Relaxed structures from a DFT study of these cases:
- Ta in place of one Si atom in the top plane of the Si-terminated ZrSi2(021) surface; axes c < a < b
- Ta in place of one Si atom 0.4 Å below the Si-terminated ZrSi2(021) surface; axes c < a < b
- Ta in place of one Si atom 5.3 Å below the Si-terminated ZrSi2(021) surface; axes c < a < b
- Ta in place of one Si atom 5.6 Å below the Si-terminated ZrSi2(021) surface; axes c < a < b

They can include metastable forms, forms that only their symmetry keeps from distorting, and reference structures, such as a clean host or a free molecule. Many lattices were held, and may come from another functional. Learned potentials proposed many of the starting structures, and made any amorphous part.

A slab (31 Si, 1 Ta and 16 Zr atoms), relaxed in rev-vdW-DF2 with the first 16 atoms held:
48
Lattice="8.4584 0 0 -1.6152 7.2137 0 0 0 25.7" pbc="T T F"
Si 7.926 1.775 5.5
Si 7.119 5.381 5.5
Si 4.59 1.028 5.852
Si 3.782 4.634 5.852
Zr 1.922 0.43 6.544
Zr 1.115 4.037 6.544
Zr 6.049 3.248 6.8
Zr 5.241 6.855 6.8
Si 3.381 2.651 7.493
Si 2.574 6.258 7.493
Si 0.045 1.904 7.844
Si -0.763 5.511 7.844
Si 6.331 1.417 8.789
Si 5.524 5.024 8.789
Si 2.995 0.67 9.141
Si 2.187 4.277 9.141
Zr 0.327 0.073 9.842
Zr -0.48 3.682 9.842
Zr 4.458 2.894 10.138
Zr 3.652 6.499 10.138
Si 1.798 2.299 10.802
Si 0.993 5.905 10.8
Si 6.897 1.55 11.13
Si 6.09 5.153 11.131
Si 4.75 1.068 12.126
Si 3.942 4.674 12.128
Si 1.396 0.319 12.458
Si 0.59 3.924 12.469
Zr 6.392 3.334 13.109
Zr 5.577 6.935 13.102
Zr 2.869 2.533 13.429
Zr 2.055 6.158 13.433
Si 0.2 1.935 14.095
Si -0.614 5.558 14.093
Si 5.386 1.216 14.455
Si 4.567 4.818 14.471
Si 2.394 4.323 15.422
Si 3.265 0.749 15.487
Si 7.432 3.552 15.844
Si 6.604 7.186 15.827
Zr 4.722 2.968 16.417
Zr 3.906 6.568 16.419
Zr 1.293 2.157 16.695
Zr 0.489 5.83 16.69
Si 6.335 5.225 17.326
Si 7.056 1.581 17.366
Si 2.643 4.377 17.795
Ta 3.545 0.811 17.981

A slab (31 Si, 1 Ta and 16 Zr atoms), relaxed in rev-vdW-DF2 with the first 16 atoms held:
48
Lattice="8.4584 0 0 -1.6152 7.2137 0 0 0 25.7" pbc="T T F"
Si 7.926 1.775 5.5
Si 7.119 5.381 5.5
Si 4.59 1.028 5.852
Si 3.782 4.634 5.852
Zr 1.922 0.43 6.544
Zr 1.115 4.037 6.544
Zr 6.049 3.248 6.8
Zr 5.241 6.855 6.8
Si 3.381 2.651 7.493
Si 2.574 6.258 7.493
Si 0.045 1.904 7.844
Si -0.763 5.511 7.844
Si 6.331 1.417 8.789
Si 5.524 5.024 8.789
Si 2.995 0.67 9.141
Si 2.187 4.277 9.141
Zr 0.322 0.068 9.837
Zr -0.487 3.681 9.846
Zr 4.463 2.901 10.141
Zr 3.653 6.492 10.134
Si 1.8 2.297 10.784
Si 0.996 5.896 10.77
Si 6.897 1.549 11.146
Si 6.1 5.143 11.151
Si 4.74 1.051 12.097
Si 3.98 4.692 12.17
Si 1.401 0.292 12.424
Si 0.537 3.95 12.492
Zr 5.554 6.939 13.114
Zr 6.363 3.291 13.174
Zr 2.89 2.559 13.393
Zr 2.034 6.145 13.396
Si 0.351 1.93 13.955
Si -0.661 5.543 14.132
Si 5.146 1.115 14.449
Si 4.567 4.86 14.562
Si 3.037 0.7 15.426
Si 2.302 4.345 15.391
Ta 7.294 1.225 15.752
Si 7.357 3.721 15.947
Zr 4.603 2.947 16.464
Zr 3.768 6.483 16.586
Zr 1.267 2.238 16.713
Zr 0.345 5.849 16.686
Si 6.11 4.916 17.613
Si 6.465 7.169 17.727
Si 3.458 0.795 17.77
Si 2.516 4.396 17.753

A slab (31 Si, 1 Ta and 16 Zr atoms), relaxed in rev-vdW-DF2 with the first 16 atoms held:
48
Lattice="8.4584 0 0 -1.6152 7.2137 0 0 0 25.7" pbc="T T F"
Si 7.926 1.775 5.5
Si 7.119 5.381 5.5
Si 4.59 1.028 5.852
Si 3.782 4.634 5.852
Zr 1.922 0.43 6.544
Zr 1.115 4.037 6.544
Zr 6.049 3.248 6.8
Zr 5.241 6.855 6.8
Si 3.381 2.651 7.493
Si 2.574 6.258 7.493
Si 0.045 1.904 7.844
Si -0.763 5.511 7.844
Si 6.331 1.417 8.789
Si 5.524 5.024 8.789
Si 2.995 0.67 9.141
Si 2.187 4.277 9.141
Zr 0.323 0.073 9.844
Zr -0.48 3.68 9.845
Zr 4.462 2.891 10.139
Zr 3.654 6.502 10.141
Si 1.799 2.294 10.791
Si 0.987 5.916 10.793
Si 6.897 1.56 11.135
Si 6.095 5.142 11.137
Si 4.765 1.071 12.136
Si 3.948 4.666 12.126
Si 0.592 3.917 12.447
Si 1.388 0.306 12.47
Zr 5.564 6.925 13.088
Zr 6.39 3.328 13.158
Zr 2.875 2.54 13.405
Zr 2.059 6.141 13.408
Si 0.203 1.982 14.075
Si -0.602 5.522 14.123
Si 5.365 1.218 14.5
Si 4.548 4.803 14.476
Si 3.185 0.712 15.414
Si 2.359 4.332 15.408
Si 6.651 7.199 15.593
Si 7.336 3.422 16.173
Zr 3.88 6.535 16.41
Zr 4.65 2.974 16.454
Zr 1.28 2.152 16.639
Zr 0.45 5.824 16.703
Si 6.216 5.425 17.466
Ta 7.352 0.859 17.711
Si 2.584 4.38 17.745
Si 3.524 0.794 17.761

A slab (31 Si, 1 Ta and 16 Zr atoms), relaxed in rev-vdW-DF2 with the first 16 atoms held:
48
Lattice="8.4584 0 0 -1.6152 7.2137 0 0 0 25.7" pbc="T T F"
Si 7.926 1.775 5.5
Si 7.119 5.381 5.5
Si 4.59 1.028 5.852
Si 3.782 4.634 5.852
Zr 1.922 0.43 6.544
Zr 1.115 4.037 6.544
Zr 6.049 3.248 6.8
Zr 5.241 6.855 6.8
Si 3.381 2.651 7.493
Si 2.574 6.258 7.493
Si 0.045 1.904 7.844
Si -0.763 5.511 7.844
Si 6.331 1.417 8.789
Si 5.524 5.024 8.789
Si 2.995 0.67 9.141
Si 2.187 4.277 9.141
Zr 0.336 0.086 9.847
Zr -0.483 3.671 9.816
Zr 4.457 2.888 10.115
Zr 3.655 6.505 10.117
Si 1.786 2.195 10.885
Si 0.939 6.001 10.887
Si 6.88 1.522 11.118
Si 6.174 5.197 11.127
Si 4.618 1.039 12.107
Si 4.034 4.693 12.056
Si 0.578 3.925 12.33
Zr 6.283 3.294 13.042
Zr 5.462 6.918 13.079
Ta 1.516 0.332 13.306
Zr 2.895 2.715 13.395
Zr 2.187 6.006 13.396
Si -0.012 2.13 14.036
Si -0.736 5.28 14.048
Si 5.423 1.232 14.496
Si 4.574 4.806 14.492
Si 3.231 0.73 15.303
Si 2.403 4.323 15.461
Si 6.579 7.162 15.717
Si 7.358 3.541 15.831
Zr 3.867 6.565 16.437
Zr 1.248 2.138 16.526
Zr 4.667 2.939 16.455
Zr 0.429 5.807 16.529
Si 7.123 1.535 17.287
Si 6.298 5.252 17.28
Si 3.351 0.751 17.657
Si 2.558 4.366 17.777

A slab (31 Si, 1 Ta and 16 Zr atoms), relaxed in rev-vdW-DF2 with the first 16 atoms held:
48
Lattice="8.4584 0 0 -1.6152 7.2137 0 0 0 25.7" pbc="T T F"
Si 7.926 1.775 5.5
Si 7.119 5.381 5.5
Si 4.59 1.028 5.852
Si 3.782 4.634 5.852
Zr 1.922 0.43 6.544
Zr 1.115 4.037 6.544
Zr 6.049 3.248 6.8
Zr 5.241 6.855 6.8
Si 3.381 2.651 7.493
Si 2.574 6.258 7.493
Si 0.045 1.904 7.844
Si -0.763 5.511 7.844
Si 6.331 1.417 8.789
Si 5.524 5.024 8.789
Si 2.995 0.67 9.141
Si 2.187 4.277 9.141
Zr 0.309 0.075 9.794
Zr -0.518 3.667 9.829
Zr 4.452 2.895 10.131
Zr 3.653 6.498 10.137
Si 1.772 2.298 10.786
Si 0.982 5.881 10.775
Si 6.889 1.503 11.17
Si 6.113 5.205 11.177
Si 4.642 1.047 12.133
Si 3.947 4.671 12.112
Ta 1.321 0.256 12.514
Si 0.479 3.91 12.457
Zr 6.275 3.295 13.134
Zr 5.439 6.913 13.198
Zr 2.785 2.601 13.433
Zr 2.051 6.075 13.434
Si 0.079 1.953 14.144
Si -0.723 5.475 14.169
Si 5.253 1.203 14.534
Si 4.447 4.772 14.539
Si 3.035 0.692 15.358
Si 2.266 4.298 15.479
Si 7.29 3.527 15.85
Si 6.449 7.146 15.981
Zr 4.581 2.918 16.501
Zr 3.753 6.545 16.495
Zr 1.14 2.164 16.723
Zr 0.335 5.75 16.73
Si 6.963 1.62 17.418
Si 6.176 5.12 17.384
Si 3.285 0.743 17.722
Si 2.499 4.356 17.808

A slab (31 Si, 1 Ta and 16 Zr atoms), relaxed in rev-vdW-DF2 with the first 16 atoms held:
48
Lattice="8.4584 0 0 -1.6152 7.2137 0 0 0 25.7" pbc="T T F"
Si 7.926 1.775 5.5
Si 7.119 5.381 5.5
Si 4.59 1.028 5.852
Si 3.782 4.634 5.852
Zr 1.922 0.43 6.544
Zr 1.115 4.037 6.544
Zr 6.049 3.248 6.8
Zr 5.241 6.855 6.8
Si 3.381 2.651 7.493
Si 2.574 6.258 7.493
Si 0.045 1.904 7.844
Si -0.763 5.511 7.844
Si 6.331 1.417 8.789
Si 5.524 5.024 8.789
Si 2.995 0.67 9.141
Si 2.187 4.277 9.141
Zr 0.286 0.082 9.891
Zr -0.513 3.652 9.885
Zr 4.458 2.988 10.072
Zr 3.688 6.415 10.072
Si 1.763 2.313 10.858
Si 0.962 5.877 10.852
Si 6.564 1.471 11.167
Si 6.049 5.141 11.174
Ta 3.981 0.896 11.83
Si 3.9 4.663 12.21
Si 0.451 3.883 12.524
Si 1.294 0.301 12.553
Zr 6.232 3.279 13.162
Zr 5.44 6.912 13.16
Zr 2.682 2.6 13.613
Zr 1.913 6.011 13.607
Si 0.038 1.906 14.168
Si -0.768 5.508 14.163
Si 5.032 1.125 14.321
Si 4.463 4.791 14.599
Si 3.057 0.682 15.557
Si 2.29 4.308 15.612
Si 7.266 3.519 15.883
Si 6.464 7.14 15.868
Zr 4.585 2.887 16.524
Zr 3.766 6.567 16.523
Zr 1.131 2.155 16.776
Zr 0.31 5.747 16.762
Si 6.986 1.559 17.371
Si 6.152 5.171 17.374
Si 3.29 0.733 17.883
Si 2.519 4.36 17.914
